compound, symmetry, system, theory, result
Ba2NbTiO6, P4/mmm, -, r²SCAN, lowest zone-center optical phonon frequency (negative if imaginary) 102.3 1/cm
BiSb3Si4O14, R-3m, -, MACE-MPA-0+D3(BJ) (machine-learned potential), lowest zone-center optical phonon frequency (negative if imaginary) -194.7 1/cm
CaGa2As2, R-3m, -, PBE, lowest zone-center optical phonon frequency (negative if imaginary) 69.40 1/cm
HfZr3O8, C222, -1.5% (100) biaxial strain, LDA, lowest zone-center optical phonon frequency (negative if imaginary) 107.0 1/cm; average ε∞ 4.408; long-wavelength refractive index n∞ averaged over polarisation directions 2.099
hexagonal NiS, -, -, PBEsol, lowest zone-center optical phonon frequency (negative if imaginary) 94.18 1/cm
KBeN, Cmce, -, PET-MAD-S 1.6 (machine-learned potential), lowest zone-center optical phonon frequency (negative if imaginary) 84.34 1/cm
SnSi5Ge6, Pmm2, -, GFN1-xTB (tight binding), lowest zone-center optical phonon frequency (negative if imaginary) 42.95 1/cm
stannite CuZn2GaS4, -, [001] axis strained uniaxially by -1%, PBEsol, lowest zone-center optical phonon frequency (negative if imaginary) 85.64 1/cm
Ga7AlP8, P-4m2, -, PBEsol, lowest zone-center optical phonon frequency (negative if imaginary) 54.65 1/cm
In2O3, C2/m, -, PBE, lowest zone-center optical phonon frequency (negative if imaginary) 60.80 1/cm
Hg6SeS2Te3, P31m, lattice parameters set to Cd6SeS2Te3 values, PBEsol, lowest zone-center optical phonon frequency (negative if imaginary) 13.41 1/cm
Cd5HgS6, P3m1, lattice parameters set to Cd5HgSe6 values, PET-OMat-S (machine-learned potential), lowest zone-center optical phonon frequency (negative if imaginary) 22.86 1/cm